Calculated properties

orthorhombic Cu1 Fe3 Ni7 Pt1 [Pmmm] | vdW-DF2 | D(E) averaged from about 0.4 eV below to about 0.4 eV above EF 0.858 states/eV per atom | spin polarisation in the vicinity of the Fermi level -63.11 % | max. atomic spin moment ms 2.958 Bohr magnetons
monoclinic Mo3 Se6 Ta1 Te2 [Cm], +1% uniaxial deformation along [100] | r2SCAN+D3(BJ) | D(E) averaged from about 0.4 eV below to about 0.4 eV above EF 0.372 states/eV per atom | strain energy Es 0.291 meV atom⁻¹ | σ_uniaxial (tensile > 0) 0.420 GPa
tetragonal ordered NiZr0.625Ti0.375 [I4/mmm], +0.75% shear, axes [100] and [001] | r2SCAN | D(E) averaged from about 0.4 eV below to about 0.4 eV above EF 1.062 states/eV per atom | strain energy Es 0.073 meV atom⁻¹ | shear stress component 0.213 GPa
hexagonal Co3 Fe1 Hf2 [P63/mmc] | LDA | D(E) averaged from about 0.4 eV below to about 0.4 eV above EF 1.167 states/eV per atom | spin polarisation in the vicinity of the Fermi level -2.09 % | max. atomic spin moment ms 0.308 Bohr magnetons
paramontroseite VO2 | BEEF-vdW | D(E) averaged from about 0.4 eV below to about 0.4 eV above EF 0.508 states/eV per atom | spin polarisation in the vicinity of the Fermi level 95.56 % | max. atomic spin moment ms 1.050 Bohr magnetons
monoclinic Hg3 Pb1 Se2 Sn4 Te6 [Pm] | PBEsol | D(E) averaged from about 0.4 eV below to about 0.4 eV above EF 0.328 states/eV per atom
tetragonal Cr1 O6 Sn2 [P42/mnm], -2.4% uniaxial deformation along [110] | WC | D(E) averaged from about 0.4 eV below to about 0.4 eV above EF 0.241 states/eV per atom | spin polarisation in the vicinity of the Fermi level 99.98 % | max. atomic spin moment ms 1.923 Bohr magnetons
orthorhombic Al4 Co1 Lu1 [Cmcm], with the lattice vectors of LaCoAl4 | r2SCAN | D(E) averaged from about 0.4 eV below to about 0.4 eV above EF 0.375 states/eV per atom
monoclinic ordered Zn0.25Hg0.75P2 [C2/m], (100) in-plane biaxial strain of -0.75% | r2SCAN+D3(BJ) | D(E) averaged from about 0.4 eV below to about 0.4 eV above EF 0.166 states/eV per atom | strain energy Es 0.659 meV atom⁻¹ | average in-plane stress (σxx + σyy)/2 (tensile > 0) -0.753 GPa
tetragonal Mn1 Pt7 [I4/mmm], +0.75% uniaxial deformation along [001] | r2SCAN | D(E) averaged from about 0.4 eV below to about 0.4 eV above EF 1.037 states/eV per atom | max. atomic spin moment ms 4.141 Bohr magnetons
orthorhombic ordered CrTa0.5Nb0.5C2 [Imma], Imma configuration, 62% heteroatomic pairs | HISS (remark: not the ground state) | D(E) averaged from about 0.4 eV below to about 0.4 eV above EF 0.138 states/eV per atom | spin polarisation in the vicinity of the Fermi level 20.53 % | max. atomic spin moment ms 2.633 Bohr magnetons
Zr4TiTaN6 [Amm2], -2% biaxial strain in the (100) plane | PBEsol | D(E) averaged from about 0.4 eV below to about 0.4 eV above EF 0.341 states/eV per atom | strain energy Es 17.69 meV atom⁻¹ | average in-plane stress (σxx + σyy)/2 (tensile > 0) -12.80 GPa
monoclinic Pt3 S3 Se1 Te4 Ti1 [Cm] | rev-vdW-DF2 | D(E) averaged from about 0.4 eV below to about 0.4 eV above EF 0.313 states/eV per atom
monoclinic ordered Hf0.5Zr0.5Ta2MoC3 [Pm], (010) in-plane biaxial strain of +1.5% | r2SCAN+SOC | D(E) averaged from about 0.4 eV below to about 0.4 eV above EF 0.268 states/eV per atom
monoclinic Co1 Fe1 Ni10 Pd4 [C2/m] | HSE06 | D(E) averaged from about 0.4 eV below to about 0.4 eV above EF 0.330 states/eV per atom | spin polarisation in the vicinity of the Fermi level -37.65 % | max. atomic spin moment ms 3.376 Bohr magnetons
monoclinic Ge6 S5 [C2/m] | TM | D(E) averaged from about 0.4 eV below to about 0.4 eV above EF 0.308 states/eV per atom